Calculated properties

When AgSc2Au (Fm-3m) is calculated with r2SCAN+SOC, the formation energy is -0.62 eV/atom.

We ran BEEF-vdW on NiIn2 (P4/mmm, No. 123) and found that its formation energy is -0.04 eV/atom.

When Al2S2Te (I41md, No. 109) is calculated with DFT (PBEsol), the formation energy is -0.86 eV/atom.

When ordered Zr0.5Ti0.5Si (Pmc21, No. 26) is calculated with SevenNet-l3i5 (machine-learned potential), the formation energy is -0.83 eV/atom.

We ran MACE-MPA-0 (machine-learned potential) on Y2NiMg (P4/mmm, No. 123) and found that its formation energy is -0.24 eV/atom.

We ran DFT (PBEsol) on Ba2CuS3 (Immm, No. 71) and found that its formation energy is -1.50 eV/atom.

We ran PET-MAD-S 1.6 (machine-learned potential) on Y4Rh4PbSi3 (I4mm, No. 107) and found that its formation energy is -0.93 eV/atom.

When BaMgAg2Te2F2 (P4mm, No. 99) is calculated with r2SCAN meta-GGA, the formation energy is -1.76 eV/atom.

We ran rev-vdW-DF2 on ordered MgZr0.5Ti0.5 (P4mm, No. 99) and found that its formation energy is 0.03 eV/atom.

When Ag2CdGeTe4 (I-42m) is calculated with rev-vdW-DF2, the formation energy is -0.10 eV/atom.

We ran WC on MnCoAl (P4/nmm, No. 129) (remark: doubtful: it includes the strain energy of another functional's geometry) and found that its formation energy is -0.29 eV/atom.

When ordered InP0.25Sb0.75 (R3m, No. 160) is calculated with rMS-RPBEl (remark: doubtful: it includes the strain energy of another functional's geometry), the formation energy is -0.10 eV/atom.

We ran r2SCAN+rVV10 on ScIrCo4 (F-43m, No. 216) (remark: doubtful: it includes the strain energy of another functional's geometry) and found that its formation energy is -0.26 eV/atom.

We ran vdW-DF3-opt2 on Sn2HfS2Se4 (P3m1, No. 156) and found that its formation energy is -0.76 eV/atom.

We ran HSE06+D3(BJ) on Bi2OTe2 (C2/m, No. 12) and found that its formation energy is -0.51 eV/atom.

When CaZnGe (P63/mmc, No. 194) is calculated with DFT-LDA, the formation energy is -0.60 eV/atom.

We ran r2SCAN meta-GGA on ZrTiSn2C4 (P3m1, No. 156) and found that its formation energy is 0.20 eV/atom.

We ran vdW-DF-C09 on ScSb2 (I4/mcm, No. 140) and found that its formation energy is -0.62 eV/atom.

We ran DFT-LDA on TiSn3Te8 (P2/m, No. 10) (remark: doubtful: it includes the strain energy of another functional's geometry) and found that its formation energy is -0.18 eV/atom.

When Ba2ZnH6 (P-3m1, No. 164) is calculated with r2SCAN meta-GGA, the formation energy is -0.46 eV/atom.

We ran SevenNet-l3i5 (machine-learned potential) on Sn2Bi2S5 (Cm, No. 8) and found that its formation energy is -0.36 eV/atom.

We ran HSE06 hybrid DFT on ZrPtPdMg (F-43m, No. 216) and found that its formation energy is -0.98 eV/atom.

We ran HSE06 hybrid DFT on Zn2SnSiAs3P (P1, No. 1) and found that its formation energy is -0.28 eV/atom.

We ran r2SCAN+D3(BJ) on HfS2BrCl (P1, No. 1) and found that its formation energy is -1.57 eV/atom.

When TaNbAsP (Imm2, No. 44) is calculated with r2SCAN-L, the formation energy is -0.80 eV/atom.

When Mo2PtB2 (Immm, No. 71) is calculated with DFT-LDA (remark: doubtful: it includes the strain energy of another functional's geometry), the formation energy is -0.40 eV/atom.

When TaTiW (Imma, No. 74) is calculated with HSE06 hybrid DFT (remark: doubtful: it includes the strain energy of another functional's geometry), the formation energy is -0.01 eV/atom.

We ran DFT-LDA on Mg2Au4SeS7 (P1, No. 1) (remark: doubtful: it includes the strain energy of another functional's geometry) and found that its formation energy is -0.51 eV/atom.

We ran LAK on Ba2CrNbS4O2 (I4/mmm, No. 139) (remark: not the ground state; doubtful: it includes the strain energy of another functional's geometry) and found that its formation energy is -2.06 eV/atom.

We ran DFT-LDA on K3NbO4 (I4/mmm) (remark: doubtful: it includes the strain energy of another functional's geometry) and found that its formation energy is -2.07 eV/atom.

When CsNa2SbSe4 (I-42m) is calculated with DFT-LDA (remark: doubtful: it includes the strain energy of another functional's geometry), the formation energy is -0.74 eV/atom.

When Ti3MoCu2 (P4/mmm, No. 123) is calculated with DFT (PBEsol), the formation energy is -0.10 eV/atom.